Calculated properties

Calculations on In3Ti2SnO6 (C2/m, #12) with r2SCAN yield a mean bond length at the Sn site for 2-fold coordination of 2.255 Å and a mean bond length at the Ti site for 2-fold coordination of 1.976 Å.